Calculated properties

## B19 WIr [Pmma], +1.5% biaxial strain in the (001) plane
PBEsol results
first-shell W bond distance (max.): 2.798 Å
strain perpendicular to the (001) plane: -0.900 %